RbAu2Tl2 (C2/m) was studied in DFT-r2SCAN, where its absorption of a small sphere in water (400 to 700 nm) equals 22 μm²/μm³ and its absorption of a small sphere in water (700 to 1350 nm) equals 7.1 μm²/μm³.
Within r2SCAN+rVV10, trigonal Nb2CTeSe (No. 156) is found to have an absorption of a small sphere in water (400 to 700 nm) of 12 μm²/μm³ and an absorption of a small sphere in water (700 to 1350 nm) of 4.4 μm²/μm³.
orthorhombic K2TlTe2 (No. 72) was studied in r2SCAN+rVV10, where its absorption of a small sphere in water (400 to 700 nm) equals 12 μm²/μm³ and its absorption of a small sphere in water (700 to 1350 nm) equals 3.0 μm²/μm³.
Within DFT-r2SCAN, monoclinic Sr2Rh2Al3 (No. 12) is found to have an absorption of a small sphere in water (400 to 700 nm) of 23 μm²/μm³ and an absorption of a small sphere in water (700 to 1350 nm) of 7.6 μm²/μm³.
tetragonal ScZrSb (No. 139) was studied in DFT-r2SCAN, where its absorption of a small sphere in water (400 to 700 nm) equals 16 μm²/μm³ and its absorption of a small sphere in water (700 to 1350 nm) equals 6.9 μm²/μm³.
Within DFT-r2SCAN, orthorhombic Ti2NiRh5 (No. 55) is found to have an absorption of a small sphere in water (400 to 700 nm) of 6.3 μm²/μm³ and an absorption of a small sphere in water (700 to 1350 nm) of 3.0 μm²/μm³.
Within DFT-r2SCAN, tetragonal Cu5ZnAl2 (No. 139) is found to have an absorption of a small sphere in water (400 to 700 nm) of 20 μm²/μm³ and an absorption of a small sphere in water (700 to 1350 nm) of 2.2 μm²/μm³.
Within DFT-r2SCAN, tetragonal NbMn2Al5 (No. 139) is found to have an absorption of a small sphere in water (400 to 700 nm) of 13 μm²/μm³ and an absorption of a small sphere in water (700 to 1350 nm) of 4.3 μm²/μm³.
Within DFT-r2SCAN, Cu15AuAl4 (P4/mmm) is found to have an absorption of a small sphere in water (400 to 700 nm) of 25 μm²/μm³ and an absorption of a small sphere in water (700 to 1350 nm) of 1.4 μm²/μm³.
Within r2SCAN+rVV10, orthorhombic Li2PdBr5 (No. 63) is found to have an absorption of a small sphere in water (400 to 700 nm) of 25 μm²/μm³ and an absorption of a small sphere in water (700 to 1350 nm) of 15 μm²/μm³.
Within DFT-r2SCAN, tetragonal MgAgZn2 (No. 119) is found to have an absorption of a small sphere in water (400 to 700 nm) of 9.2 μm²/μm³ and an absorption of a small sphere in water (700 to 1350 nm) of 2.3 μm²/μm³.
cubic V6InGe (No. 200) was studied in DFT-r2SCAN, where its absorption of a small sphere in water (400 to 700 nm) equals 11 μm²/μm³ and its absorption of a small sphere in water (700 to 1350 nm) equals 4.1 μm²/μm³.
tetragonal Mg6Rh2Ag (No. 136) was studied in DFT-r2SCAN, where its absorption of a small sphere in water (400 to 700 nm) equals 21 μm²/μm³ and its absorption of a small sphere in water (700 to 1350 nm) equals 4.8 μm²/μm³.
Within DFT-r2SCAN, La8CuZn2 (C2/m) is found to have an absorption of a small sphere in water (400 to 700 nm) of 16 μm²/μm³ and an absorption of a small sphere in water (700 to 1350 nm) of 3.5 μm²/μm³.
tetragonal FeCoGaAl (No. 119) was studied in DFT-r2SCAN, where its absorption of a small sphere in water (400 to 700 nm) equals 16 μm²/μm³ and its absorption of a small sphere in water (700 to 1350 nm) equals 4.2 μm²/μm³.
monoclinic SrPt2Al3 (No. 12) was studied in DFT-r2SCAN, where its absorption of a small sphere in water (400 to 700 nm) equals 31 μm²/μm³ and its absorption of a small sphere in water (700 to 1350 nm) equals 3.7 μm²/μm³.
Within DFT-r2SCAN, cubic ThMgIr4 (No. 216) is found to have an absorption of a small sphere in water (400 to 700 nm) of 15 μm²/μm³ and an absorption of a small sphere in water (700 to 1350 nm) of 3.6 μm²/μm³.
tetragonal Ba6Bi3O2 (No. 139) was studied in r2SCAN+rVV10, where its absorption of a small sphere in water (400 to 700 nm) equals 7.8 μm²/μm³ and its absorption of a small sphere in water (700 to 1350 nm) equals 4.0 μm²/μm³.
Within DFT-r2SCAN, orthorhombic HoMoC2 (No. 62) is found to have an absorption of a small sphere in water (400 to 700 nm) of 14 μm²/μm³ and an absorption of a small sphere in water (700 to 1350 nm) of 5.8 μm²/μm³.
Within DFT-r2SCAN, tetragonal ZrFePd6 (No. 123) is found to have an absorption of a small sphere in water (400 to 700 nm) of 8.9 μm²/μm³ and an absorption of a small sphere in water (700 to 1350 nm) of 3.3 μm²/μm³.
tetragonal V5B2S (No. 140) was studied in DFT-r2SCAN, where its absorption of a small sphere in water (400 to 700 nm) equals 12 μm²/μm³ and its absorption of a small sphere in water (700 to 1350 nm) equals 4.8 μm²/μm³.
Within DFT-r2SCAN, tetragonal Ca2Rh4PdAs3 (No. 115) is found to have an absorption of a small sphere in water (400 to 700 nm) of 19 μm²/μm³ and an absorption of a small sphere in water (700 to 1350 nm) of 5.4 μm²/μm³.
Within DFT-r2SCAN, Pd6AgAs (C2/m) is found to have an absorption of a small sphere in water (400 to 700 nm) of 20 μm²/μm³ and an absorption of a small sphere in water (700 to 1350 nm) of 4.7 μm²/μm³.
Within DFT-r2SCAN, cubic V6RhIr (No. 200) is found to have an absorption of a small sphere in water (400 to 700 nm) of 9.8 μm²/μm³ and an absorption of a small sphere in water (700 to 1350 nm) of 2.5 μm²/μm³.